Compound & Case & Functional & Remark & E_B(Rh 3d5/2) (E_F = 0, calibrated to one experimental line) [eV] & ΔBE(Rh 3d5/2) vs. the substrate peak [eV] \\
\hline
clean Rh(111) & surface Rh atom (bonded to 9 Rh, and to In of the adsorbate; level with the adsorbate-free surface's top heavy atom; one of 3 alike) beside the adsorbed product of the step InMe3 → InMe2* + Me*, coverage 1.01 per nm² & PBEsol ΔSCF on r2SCAN+rVV10 geometries & its lab check passed, but had no case like this; the product may have lower forms & 306.79 & -0.43 \\